Computed values

crystal & system & method & remark & Ta 4f7/2 binding energy shift relative to the substrate peak [eV] \\
\hline
distorted form of the adsorbate-free c-TaN(100) surface & surface Ta atom (bonded to 5 N, and to I of the adsorbate; 0.6 Å below the adsorbate-free surface's top heavy atom; one of 2 alike) beside reacted HI (split into I (on Ta) and H (on Ta)), adsorbed at a surface density of 0.65 × 10¹⁴ per cm² & RPBE ΔSCF on r²SCAN+rVV10 geometries & its lab check passed, but had no case like this; the thin slab distorts; the surface is metastable, as it has a lower form; the slab is probably too thin, so it may be 0.4 eV off; other products may be lower & -0.24 \\